Calculated properties

Compound & System & Theory & Remark & Result \\
\hline
bare Mo(100) & recoil ejection of Mo from the surface, kick along the outward normal to the Mo atom, which has 9 Mo-Mo bonds to the surface and is outermost, 0.79 nm² cell at 0 K, one trajectory after a recoil of 6.766 eV & r2SCAN molecular dynamics & - & net upward shift of the molybdenum atom 15.36 fs into the trajectory 0.55 Å; net upward shift of the molybdenum atom 32.39 fs into the trajectory 1.08 Å; net upward shift of the molybdenum atom 48.56 fs into the trajectory 1.52 Å; net upward shift of the molybdenum atom 71.17 fs into the trajectory 2.05 Å; net upward shift of the molybdenum atom 98.31 fs into the trajectory 2.58 Å; net upward shift of the molybdenum atom 125.39 fs into the trajectory 3.02 Å \\
rhombohedral AlF$_3$ & Li atom occupying an Al lattice site (Li$_{\mathrm{Al}}$) & HSE06 & this charge state isn't settled & d$_{min}$(Li–F), q = +1 1.80 Å; off-centre displacement of the Li atom at charge +1 0.10 Å; d$_{min}$(Li–F), q = 0 1.76 Å; off-centre displacement of the Li atom at charge 0 0.35 Å; d$_{min}$(Li–F), q = -1 1.77 Å; off-centre displacement of the Li atom at charge -1 0.31 Å \\
amorphous indium gallium oxide with an atomic In:Ga ratio of 1:2 & Ga atom (bonded to 4 O; 3.51 Å from the defect) at an O vacancy with one H 3.4 Å away (charge +1; as H on metal; the missing O was bonded to 1 In and 3 Ga; the metals nearest to the vacant site are Ga at 1.8 Å, Ga at 2.0 Å, Ga at 2.2 Å, In at 2.7 Å and Ga at 3.3 Å) & r2SCAN & such values missed their lab check; a learned potential made the glass; the sign means little, as η is near 1 & nuclear quadrupole coupling constant C_Q of ⁷¹Ga -9.7 MHz; asymmetry η$_Q$ of the quadrupole coupling tensor 0.93 \\
amorphous indium zinc oxide with an atomic In:Zn ratio of 2:1 & In atom (bonded to 6 O; 3.71 Å from the defect) at interstitial H (charge -1; as a hydroxyl; nearest metals In at 2.2 Å, In at 2.5 Å, Zn at 2.5 Å, In at 2.9 Å and Zn at 3.2 Å) & r2SCAN & not checked against measurements; a learned potential made the glass; it may ionize in a larger cell; metals trap two of the electrons, and in HSE06 such forms are almost never as stable as charge +1; without the cell's charged background, about 0.2 eV higher per unit of positive charge; with the core hole its sign may differ & initial-state indium 1s core-electron binding energy minus its mean value in the film without defects 0.02 eV; initial-state indium 1s core-electron binding energy minus that of the same atom without the defect -0.18 eV \\
gaseous MoEtCl4 & name: tetrachloro(ethyl)molybdenum & binary-encounter-Bethe (BEB) theory on G0W0 levels//ωB97X-D3(BJ) & not checked against measurements & electron-impact total ionization cross section (TICS) at 10 eV 0.0650 Å²; electron-impact total ionization cross section (TICS) at 12 eV 0.710 Å²; electron-impact total ionization cross section (TICS) at 15 eV 3.86 Å²; electron-impact total ionization cross section (TICS) at 20 eV 9.93 Å²; electron-impact total ionization cross section (TICS) at 30 eV 17.9 Å²; electron-impact total ionization cross section (TICS) at 50 eV 24.0 Å² \\
c-BN & native B interstitial (B$_{\mathrm{i}}$), total magnetization (μB): 1 for q = +2, 0 for q = +1 & HISS & one charge is never the lowest (negative U); this method missed its lab check & transition level ε(+1/+2) measured from the VBM 1.46 eV; transition level ε(+1/+2) measured down from the CBM 5.19 eV \\
amorphous indium gallium zinc oxide with an atomic ratio of In:Ga:Zn = 1:4:1 & O atom (bonded to 1 Ga and 2 Zn; 3.89 Å from the defect) at an O vacancy (charge 0; the missing O was bonded to 1 In, 1 Ga and 1 Zn; nearest metals In at 2.3 Å, Zn at 2.3 Å, Ga at 2.6 Å, Ga at 2.6 Å and Zn at 3.2 Å) & HSE06 on r2SCAN geometries & such values missed their lab check; a learned potential made the glass; it may ionize in a larger cell; includes a lasting rearrangement of the glass & ¹⁷O quadrupole coupling C_Q (eQV_zz/h) -4.48 MHz \\
adsorbed Ir monomer on compressively strained Cu(110) (3%, biaxial) & - & r2SCAN+rVV10 & not checked against measurements; the adatom is metastable, as it's lower once it enters or rearranges the surface; the adatom is partly embedded, or the surface buckles under it & exchange-mechanism migration barrier of the adatom at the surface 0.119 eV \\
(101)-oriented alpha-cristobalite SiO$_2$ with 4.9 Q3 Si-OH surface sites per nm² & band of the torsion of OH bonded to Hf (one mode per cell) at the reacting site before the step Hf-O-H* + Zr(NMe2)4 → Hf-O-Zr(NMe2)3* + HNMe2 (earlier: HfCl4 binds at O-H and loses Cl as HCl, then H2O replaces the grafted group's Cl with OH, releasing HCl (three times)), cell covering 1.6 square nanometres & PBEsol & not checked against measurements; less sure, as it couples to atoms that were held & IR intensity per cell with the field normal to the surface 12 km/mol \\
amorphous indium gallium oxide with an atomic In:Ga ratio of 3:1 & O atom (neighbours Ga at 1.82 Å (which has 5 O), Ga at 1.96 Å (6 O), In at 2.13 Å (6 O), In at 2.38 Å (6 O)), quenched sample no. 8, free of defects, convolved with a 1 eV broadening function, energies calibrated on the observed peak of ZnO & r2SCAN with a full core hole & not checked against measurements; a learned potential made the glass & O K-edge absorption cross section at the 1st of 3 peaks 1.04 Mb; X-ray absorption cross-section σ at the 2nd of 3 O K-edge peaks 0.97 Mb; maximum cross-section of the 3rd of 3 peaks in the O K-edge absorption spectrum 0.75 Mb \\
the aqueous cleavage of the Si-N bond of SiF3-NHSiH3 (a cluster model of silicon nitride) by HF & 6 further explicit waters, etchant at 1 mol/L, associative path & LC-ωPBE-D3(BJ)/SMD//B3LYP-D4 & this method missed its lab check; ωB97M-V's Si-N barriers are far below those from measured etch rates & overall free-energy barrier ΔG‡ (25 °C, largest climb from the reactants or any earlier minimum) 41.6 kJ mol⁻¹; log10 k (Eyring, per bond, k in s⁻¹, 25 °C, 1 M etchant) 5.5 \\
NH-decorated O vacancy near the interface of orthorhombic HfO$_2$(100) on an amorphous SiO$_2$ layer & offset 0.7 Å from interface no. 1 toward the interior of the orthorhombic HfO$_2$ & HSE06 & one site in one model; the passivant doesn't stay bonded at the defect; its depth differs with its charge; this method missed its lab check & A$_{iso}$(14N) of the atom with the highest spin population, q = +5 10.4 MHz \\